Computed values

formula	symmetry	method	result
Zr3Ge2C2	R-3m	DFT-PBEsol	magnetization M 0.00 Bohr magnetons per atom
Ti12(PO4)N12	I-43m	DFT-r2SCAN	formation energy from the elements -1.99 eV/atom